Calculated properties

crystal & symmetry & case & theory & result \\
\hline
Ta2NbVN4 & P-6m2, #187 & Mn replacing vanadium, substitution level 1/4 & PBEsol+SOC & max. atomic spin moment m_s 2.799 Bohr magnetons; maximum absolute local orbital moment 0.024 Bohr magnetons \\
V3CoGaSe8 & R3m, #160 & - & DFT-PBEsol & max. atomic spin moment m_s 0.609 Bohr magnetons \\
RbCr5S8 & C2/m, #12 & - & DFT-r2SCAN & max. atomic spin moment m_s 3.033 Bohr magnetons \\
In2MnZr2Se6 & C2/m & (010) surface, 11.3 Å film & DFT-PBEsol & max. atomic spin moment m_s 4.082 Bohr magnetons \\
CoC4N2H8O4 & C2/m, #12 & - & rVV10 & max. atomic spin moment m_s 2.580 Bohr magnetons \\
NdO2 & C2/m & - & DFT-HSE06 & max. atomic spin moment m_s 2.889 Bohr magnetons \\
KMoPO5Cl & P4/nmm & (100) surface, 6.4 Å film & r2SCAN+SOC & max. atomic spin moment m_s 0.873 Bohr magnetons; maximum absolute local orbital moment 0.023 Bohr magnetons \\
vanadyl molybdate (VMoO5) & Cm, #8 & (010) surface, t_film = 3.7 Å & BLYP & max. atomic spin moment m_s 0.883 Bohr magnetons \\